Simulation summary

Calculations on the (110) surface of Ba₂MgSeO₆ in Fm3̄m (8.4 Å thin film) with SOGGA yield an E_vac − E_VBM of 5.2 eV.
With GGA-PBEsol, we obtain for the (010) surface of MgHg₂Te₃ in Cc (6.9 Å thin film) an E_vac − E_VBM of 5.0 eV.
Calculations on a (100)-oriented slab of Sr₂In₂O₅ (slab thickness of about 14 Å, indexed in the ordered cell, Sr atoms nearest the surface replaced with Pb) with HSE yield an E_vac − E_VBM of 5.4 eV.
Calculations on the (100) surface of La₂SnSe₅ in Pbam (8.1 Å thin film) with HSE yield an E_vac − E_VBM of 6.3 eV.
Calculations on the (10-10) surface of YbAuSb in P63mc (8.1 Å film) with HSE yield an E_vac − E_VBM of 4.4 eV.
With r²SCAN, we obtain for an ultrathin sheet of TiPtSe₄ an E_vac − E_VBM of 5.6 eV.
Calculations on the (100) surface of ordered CdS₀.₈Se₀.₂ in I4̄ (18.6 Å thin film) with HISS+SOC yield an E_vac − E_VBM of 6.8 eV.
With HISS+SOC, we obtain for an ultrathin sheet of AsSe₂ in C2/m (layer count 1) an E_vac − E_VBM of 5.6 eV.
Calculations on the (010) surface of Ga2Al3As5 in Cm (6.0 Å film) with HSE yield an E_vac − E_VBM of 5.7 eV.
With LDA, we obtain for the (101̄0) surface of Pb₂Sn₂S₃Se in R3̄m (3.6 Å thin film) an E_vac − E_VBM of 4.6 eV.
With HSE, we obtain for the (010) surface of TlCNS in Pbcm (16.7 Å film) an E_vac − E_VBM of 6.1 eV.
Calculations on an ultrathin sheet of hafnium pentatelluride with r²SCAN yield an E_vac − E_VBM of 5.0 eV.
Calculations on the (110) surface of Pb2Sn4S3Se3 in P2/m (7.2 Å film) with vdW-DF2 yield an E_vac − E_VBM of 5.2 eV.
With optPBE-vdW, we obtain for the (001) surface of α-TeVO₄ (12.1 Å thin film) an E_vac − E_VBM of 4.9 eV.
With GGA-PBEsol, we obtain for the (100) surface of Li2RuSnO6 in Pnn2 (4.9 Å film) an E_vac − E_VBM of 5.8 eV.
With HLE17, we obtain for an ultrathin sheet of SrMgBiI in R3̄m (layer count 1) an E_vac − E_VBM of 6.1 eV.
With mTASK, we obtain for the (112̄0) surface of InAl₃PAs₃ in R3m (10.1 Å thin film) an E_vac − E_VBM of 5.6 eV.
Calculations on the (112̄0) surface of Rb₂NaMnH₆ in P3̄m1 (8.9 Å thin film) with r²SCAN yield an E_vac − E_VBM of 1.9 eV.
Calculations on the (110) surface of beta-Sr₂GeN₂ (7.3 Å thin film) with r²SCAN yield an E_vac − E_VBM of 2.7 eV.
With vdW-DF3-opt1, we obtain for the (100) surface of YScIn2N4 in I-4m2 (4.7 Å film) an E_vac − E_VBM of 4.2 eV.
Calculations on the (010) surface of Be2ZnTe3 in Cc (6.1 Å film) with LDA yield an E_vac − E_VBM of 5.7 eV.
With HISS, we obtain for a (110) film of Mg2Cr2O7 (about 15 Å thick (on the ordered crystal's own axes), with S for the outermost O) (remark: doubtful: the cells may be in different spin or electronic states, so their differences needn't come from the stated change) an E_vac − E_VBM of 6.5 eV.
Calculations on the (112̄0) surface of Ga₂Al₂P₃As in P3m1 (7.8 Å thin film) with HISS+SOC yield an E_vac − E_VBM of 6.3 eV.
Calculations on the (010) surface of InGaNAs in Cm (7.4 Å film) with HSE12s (remark: doubtful: this k-mesh is coarse for a metal) yield an E_vac − E_VBM of 4.8 eV.
With HSE12s, we obtain for an ultrathin sheet of Ca₂MnBr₆ in C2/m (layer count 1) an E_vac − E_VBM of 7.9 eV.
With r²SCAN, we obtain for a Ti atom occupying a Hf lattice site in a sheet of hafnium disulphide (Ti doping level: 6.25%) an E_vac − E_VBM of 6.7 eV.
With HSE12, we obtain for the (010) surface of Sc₂InN₃ in Pmmn (9.1 Å thin film) an E_vac − E_VBM of 4.5 eV.
Calculations on the (010) surface of YHOS in P2₁/m (5.8 Å thin film) with r2SCAN+D3(BJ)-ATM yield an E_vac − E_VBM of 5.0 eV.
With r²SCAN, we obtain for the (010) surface of HfSnO₄ in P2/c (11.5 Å thin film) an E_vac − E_VBM of 7.4 eV.
Calculations on the (010) surface of CsTlTeSe2 in C2/m (5.4 Å film) with r²SCAN yield an E_vac − E_VBM of 4.1 eV.
With GGA-PBEsol, we obtain for the (11-20) surface of CdHg3ZnTe5 in R3m (9.1 Å film) an E_vac − E_VBM of 5.0 eV.
Calculations on the (110) surface of ordered Mg₀.₅Zn₀.₅Te in I4̄2d (15.5 Å thin film) with r²SCAN yield an E_vac − E_VBM of 5.8 eV.